MgO(100), clean surface, band of the C-H stretch of CH3 bonded to N (the 3rd highest in wavenumber of 3 such; 2 modes per cell) at the reacting site after the step SiMe3(NMe2) → SiMe3* + NMe2*, cell area 1.4 nm² | r²SCAN+rVV10 (remark: not checked against measurements; the product may have lower forms) | IR band intensity per simulation cell (electric field along the surface normal) 60 km/mol
β-Si3N4(0001) with 6.0 NH2 and 6.0 NH per nm², band of the Si-N stretch of NH2 bonded to Si (one mode per cell) at the reacting site after the step N-H* + SiH3(NiPr2) → N-SiH3* + HNiPr2, 1.5 nm² cell | DFT (PBEsol) (remark: not checked against measurements; the product may have lower forms; rough, from few k-points) | infrared band strength per cell, summed over the two in-plane axes 79 km/mol
(101)-oriented alpha-cristobalite SiO2 with 4.9 Q3 Si-OH surface sites per nm², band of the Si-O stretch of O bonded to Hf and Si (mixed with the Hf-O stretch of O bonded to Hf and Si; one mode per cell) at the reacting site before the step O-HfBr3* + H2S → O-HfBr2(SH)* + HBr (earlier: HfBr4 binds at O-H and loses Br as HBr), cell area 1.6 nm² | r²SCAN+rVV10 (remark: not checked against measurements) | IR band intensity per simulation cell (electric field along the surface normal) 360 km/mol
hydroxylated m-HfO2(-111) surface (OH coverage: 2.3 nm⁻² terminal, 2.3 nm⁻² bridging), band of the Al-C stretch of CH3 bonded to Al and Hf (mixed with the Al-O stretch of OH bonded to Al and Hf; one mode per cell) at the reacting site after the step O-H* + AlMe3 → O-AlMe2* + CH4, cell area 1.3 nm² | rev-vdW-DF2 (remark: not checked against measurements; the product may have lower forms) | IR band intensity per simulation cell (electric field along the surface normal) 0.5 km/mol
2×1-reconstructed (100) face of silicon with each row consisting of identically oriented NH2–Si–Si–H dimers, band of the rock of NH2 bonded to Si (3 modes per cell) at the reacting site before the step N-H* + SiMe3(NMe2) → N-SiMe3* + HNMe2, cell area 1.2 nm² | r²SCAN+rVV10 (remark: not checked against measurements) | IR band intensity per simulation cell (electric field along the surface normal) 0.0 km/mol
pristine Ru(0001), band of the bend of OH bonded to three Ru (mixed with the antisymmetric Ru-O stretch of OH bonded to three Ru; 2 modes per cell) at the reacting site after the step H2O → OH* + H* (H2O dissociates at a bond to H), cell area 1.0 nm² | rev-vdW-DF2 (remark: not checked against measurements; the product may have lower forms) | IR band intensity per simulation cell (electric field along the surface normal) 0.0 km/mol
a-InGaZnO4 (6.9 OH/nm²), band of the wag of CH2 bonded to C and Zn (mixed with the rock of CH3 bonded to C; one mode per cell) at the reacting site before the step O-H* + O-ZnEt* → (O)2Zn* + C2H6 (earlier: ZnEt2 binds at O-H and loses Et as C2H6), cell area 1.2 nm² | DFT (PBEsol) (remark: not checked against measurements; one small patch, and a learned potential made the glass) | IR band intensity per simulation cell (electric field along the surface normal) 20 km/mol
pristine Mo(110), band of the wag of CH2 bonded to C and S (mixed with the rock of CH3 bonded to C; one mode per cell) at the reacting site after the step EtSH → SEt* + H* (EtSH dissociates at a bond to H), cell area 1.1 nm² | r²SCAN+rVV10 (remark: not checked against measurements; the product may have lower forms) | IR band intensity per simulation cell (electric field along the surface normal) 8.4 km/mol
clean 2×1-reconstructed Si0.25Ge0.75(001) surface, band of the symmetric C-H stretch of CH3 bonded to Si (one mode per cell) at the reacting site after the step SiH3CH3(g) → SiH2CH3* + H* (at the two atoms of one dimer (bare Si and bare Si)), cell area 2.5 nm² | r²SCAN+rVV10 (remark: not checked against measurements; the product may have lower forms) | IR band intensity per simulation cell (electric field along the surface normal) 0.0 km/mol
pristine W(110), band of the C-C stretch of CH3 bonded to C (mixed with the rock of CH3 bonded to C; skeletal bend at S bonded to C and three W; one mode per cell) at the reacting site after the step EtSH → SEt* + H* (EtSH dissociates at a bond to H), cell area 1.1 nm² | DFT (PBEsol) (remark: not checked against measurements; the product may have lower forms) | IR band intensity per simulation cell (electric field along the surface normal) 0.5 km/mol
hydroxylated (0001) surface of α-Al2O3 at a bridging OH coverage of 15.3 nm⁻², band of the O-H stretch of hydrogen-bonded OH bonded to two Al (the lower in wavenumber of 2 such; 2 modes per cell) at the reacting site before the step O-SiMe3* + TiCl4 → O-TiCl3* + SiMe3Cl (earlier: SiMe3(NMe2) binds at O-H and loses NMe2 as HNMe2), cell area 1.4 nm² | rev-vdW-DF2 (remark: not checked against measurements) | IR band intensity per simulation cell (electric field along the surface normal) 2.0 km/mol
hydroxylated monoclinic ZrO2(-111), with 4.5 bridging OH per nm², band of the symmetric Hf-O stretch of O bonded to Hf and Zr (mixed with the Zr-O stretch of O bonded to Hf and Zr; antisymmetric Zr-O stretch of O bonded to Hf and three Zr; one mode per cell) at the reacting site after the step O-H* + O-HfCl3* → (O)2HfCl2* + HCl (earlier: HfCl4 binds at O-H and loses Cl as HCl), 1.3 nm² cell | DFT (PBEsol) (remark: not checked against measurements; the product may have lower forms) | IR band intensity per simulation cell (electric field along the surface normal) 1.7 km/mol
Ge(100)-(2×1), with one H on each dimer atom, band of the antisymmetric Hf-N stretch of N bonded to two C and Hf (mixed with the N-C stretch of CH2 bonded to C and N; one mode per cell) at the reacting site after the step Ge-H* + Hf(NEtMe)4 → Ge-Hf(NEtMe)3* + HNEtMe, 1.3 nm² cell | rev-vdW-DF2 (remark: not checked against measurements; the product may have lower forms) | IR band intensity per simulation cell (electric field along the surface normal) 0.1 km/mol
AlN(10-10), with one OH on each top Al and one H on each top N, band of the bend of OH bonded to Al (mixed with the Al-O stretch of OH bonded to Al; the higher in wavenumber of 2 such; one mode per cell) at the reacting site after the step O-H* + MoO2Cl2 → O-MoO2Cl* + HCl, 0.9 nm² cell | r²SCAN+rVV10 (remark: not checked against measurements; the product may have lower forms) | IR band intensity per simulation cell (electric field along the surface normal) 0.1 km/mol
Si0.5Ge0.5(100) in which the dimer Si carries OH and the dimer Ge carries H, alternating sides along the row, band of the Si-O stretch of OH bonded to Si (mixed with the bend of OH bonded to Si; motion of the slab's own bonds; the higher in wavenumber of 2 such; 2 modes per cell) at the reacting site before the step O-H* + SiMe3(NMe2) → O-SiMe3* + HNMe2, cell area 1.2 nm² | DFT (PBEsol) (remark: not checked against measurements; one random arrangement of the alloy; rough, from few k-points) | infrared band strength per cell, summed over the two in-plane axes 160 km/mol
bixbyite Y2O3(111) hydroxylated to 3.1 bridging OH groups per nm², band of the bend of OH bonded to three Y (the higher in wavenumber of 2 such; one mode per cell) at the reacting site after the step O-H* + MoO2Cl2 → O-MoO2Cl* + HCl, cell area 1.9 nm² | DFT (PBEsol) (remark: not checked against measurements; the product may have lower forms; rough, from few k-points) | infrared band strength per cell, summed over the two in-plane axes 89 km/mol